Computed values

[RPBE//r2SCAN+rVV10] rearranged form of bare C54-TiSi2(001), removal of one surface atom as Ti(g), 1.57 nm² supercell (remark: not checked against measurements; an upper bound): removal energy (at the easiest site found, with any ligands taken from the surface) = 6.46 eV
[PBE0-D3(BJ)/SMD//B3LYP-D4 with no outer waters] the aqueous conversion of [Zr(O2)(OH)3(H2O)]⁻ (roughly trigonal prismatic, singlet, ligand bound by 2 O) to [Zr(HO2)(OH)4]⁻ (trigonal prismatic, singlet, ligand bound by 1 O and 1 OH, protonated at coordinated O), balanced by liquid water; ligand, in any protonation state: peroxide (remark: not checked against measurements): standard Gibbs energy change at 25 °C = 15.0 kJ/mol
[B2GP-PLYP-D3(BJ)//ωB97X-D3(BJ)] Cl⁻ production by DEA to gas-phase HfCl₃(NH₂) with HfCl₂(NH₂) as the neutral fragment (remark: not checked against measurements): thermochemical threshold energy at 0 K = 1.80 eV
[transition-state theory on r2SCAN+rVV10] bare W(110) surface, reaction AcOH → C2H3O2* + H* (by C-H scission; AcOH = acetic acid), 1.13 nm² supercell, gas pressure 10 Pa (remark: this method missed its lab check on sticking probabilities; assumes that the H is carried off; the adsorbed molecule has a nearly broken bond): log10 of the net rate per site in s⁻¹, ignoring competing reactions (150 °C) = 4.2, log10 of the net rate per site in s⁻¹, ignoring competing reactions (250 °C) = 4.5, log10 of the net rate per site in s⁻¹, ignoring competing reactions (350 °C) = 4.4, log10 of the net rate per site in s⁻¹, ignoring competing reactions (450 °C) = 4.4
[rev-vdW-DF2] *Al(CH₃)₂ + *ScI₃ → *Al(CH₃)₂I + *ScI₂ on the mixed Al/Sc-terminated Al₃Sc(111) surface (remark: this method puts whole depositions too far uphill): reaction energy (each species adsorbed separately) = 0.99 eV
[HSE06 on r2SCAN geometries] InGaZnO₄ (amorphous), O atom (bonded to 1 In, 2 Ga and 1 Zn; 3.70 Å from the defect) at an O vacancy (charge +2; the missing O was bonded to 2 In and 2 Zn; nearest metals Zn at 2.2 Å, In at 2.3 Å, In at 2.4 Å, Zn at 2.5 Å and Zn at 3.4 Å) (remark: such values missed their lab check; a learned potential made the glass): quadrupole coupling C_Q of ¹⁷O = 3.42 MHz
[r2SCAN on r2SCAN+rVV10 geometries] pristine Ir(111), surface Ir atom (bonded to 9 Ir, and to 2 C of the adsorbate; 0.2 Å above the adsorbate-free surface's top heavy atom) beside intact adsorbed acetylacetone (enol), 0.98 nm⁻² coverage: Bader charge of Ir (ground state) = 0.04 e, Bader charge of Ir (with the core hole, counting its charge) = -0.12 e
[transition-state theory on HSE06-D3(BJ)//r2SCAN+rVV10] amorphous Al₂O₃ surface with an OH density of 7.2 nm⁻², Mo(CO)6 adsorbed on a full inhibitor layer of 1-octanethiol (bound by OctSH + OH* → C8H17S* + H2O; 4.5 per nm²), surface cell area 1.11 nm² (remark: not checked against measurements; one patch of a glass that a learned potential made; the slab has a lower form; with estimated vibrations): log10 of the rate constant of molecular desorption in s⁻¹ (150 °C) = 12.5
[r2SCAN+rVV10] amorphous Si3N4 with 4.3 F and 4.3 NH per nm², etch step (*N)2SiF2 + HF(g) + NH3(g) → (*N)SiF3 + *NH + NH3(g) (HF breaking the Si-N back bond, with NH3 as the proton's relay; once the site has reacted with 1 HF), at the Si that starts bonded to F at 1.58, F at 1.58, N at 1.72 and N at 1.74 Å, whose 1.72 Å bond breaks, 1.16 nm² cell (remark: one patch of a glass that a learned potential made; one site of one small amorphous model; the surface is metastable, as it has a lower form): highest occupied level of the slab (before the step, relative to vacuum) = -6.28 eV, lowest unoccupied level of the slab (before the step, relative to vacuum) = -2.10 eV
[CCSD(T)//PBE0-D3(BJ)] gas-phase reaction Si(iBu)(NMe2)3 → SiH(NMe2)3 + Me2C=CH2 (remark: not checked against measurements): activation enthalpy at 298 K (one step) = 316.3 kJ/mol
[scalar-relativistic PBE0] an isolated pair of neutral He and Cu atoms, lowest electronic state found, relative to the separate atoms (remark: not checked against measurements): interaction energy (1.2 Å apart) = 3.240 eV, interaction energy (1.3 Å apart) = 2.080 eV, interaction energy (1.4 Å apart) = 1.403 eV, interaction energy (1.5 Å apart) = 1.000 eV, interaction energy (1.6 Å apart) = 0.749 eV, interaction energy (1.8 Å apart) = 0.463 eV
[GGA-PBEsol] a-SiO₂ (4.1 OH/nm²), band of the O-H stretch of OH bonded to Si (2 modes per cell) at the reacting site before the step O-H* + HfCl4 → O-HfCl3* + HCl, 1.5 nm² surface cell (remark: one small patch, and a learned potential made the glass): mean length of the stretching bonds = 0.970 Å